Calculations on the surface reaction CHCCHC_ads → CCHCC_ads + H_ads on single-crystal Ir(100) with harmonic transition-state theory on r2SCAN+rVV10//rev-vdW-DF2 (remark: the same calculation in rev-vdW-DF2 missed its lab check on barriers) yield a base-10 logarithm of the forward reaction rate constant in s⁻¹ at 200 °C of 3.5, a base-10 logarithm of the forward reaction rate constant in s⁻¹ at 300 °C of 5.3, a base-10 logarithm of the forward reaction rate constant in s⁻¹ at 400 °C of 6.5 and a 300 °C reverse rate constant per site at unit coverages, log10(k/s⁻¹) of 6.2. Calculations on the surface reaction CH3N_ads → CH3_ads + N_ads on single-crystal Pt(111) with harmonic transition-state theory on r2SCAN+rVV10//rev-vdW-DF2 (remark: the same calculation in rev-vdW-DF2 missed its lab check on barriers) yield a base-10 logarithm of the forward reaction rate constant in s⁻¹ at 200 °C of -5.0, a base-10 logarithm of the forward reaction rate constant in s⁻¹ at 300 °C of -1.8, a base-10 logarithm of the forward reaction rate constant in s⁻¹ at 400 °C of 0.5 and a 300 °C reverse rate constant per site at unit coverages, log10(k/s⁻¹) of -0.6. Calculations on the reaction Al(CH3CH(CH2)CH3)(dmap)* → Al(dmap)* + CH3CH(CH2)CH3* on Al-terminated NiAl(100) (dmap: 1-dimethylamino-2-propoxide) with harmonic transition-state theory on r2SCAN+rVV10//rev-vdW-DF2 (remark: the same calculation in rev-vdW-DF2 missed its lab check on barriers; the saddle has no imaginary mode on a rigid slab) yield a base-10 logarithm of the forward reaction rate constant in s⁻¹ at 200 °C of 6.7, a base-10 logarithm of the forward reaction rate constant in s⁻¹ at 300 °C of 7.6, a base-10 logarithm of the forward reaction rate constant in s⁻¹ at 400 °C of 8.3 and a 300 °C reverse rate constant per site at unit coverages, log10(k/s⁻¹) of 4.4. Calculations on the dissociation of adsorbed Al(CH3)2Cl into adsorbed Al(CH3)Cl and CH3 on I-precovered, Al-terminated θ-CuAl2(001) (6.8 I/nm²) (in-plane cell area 1.46 nm²) with harmonic transition-state theory on r2SCAN+rVV10//rev-vdW-DF2 (remark: the same calculation in rev-vdW-DF2 missed its lab check on clean surfaces' barriers; the saddle has no imaginary mode on a rigid slab; the surface itself rearranges; the layer rearranges into a higher form than its reference, and a lower one may exist; may be too fast, as any rise to the separated fragments isn't counted) yield a base-10 logarithm of the forward reaction rate constant in s⁻¹ at 200 °C of -3.6, a base-10 logarithm of the forward reaction rate constant in s⁻¹ at 300 °C of -1.1, a base-10 logarithm of the forward reaction rate constant in s⁻¹ at 400 °C of 0.6 and a log10 of the unblocked reaction probability per gas-surface encounter at 300 °C (no blocking by the layer) of -12.7.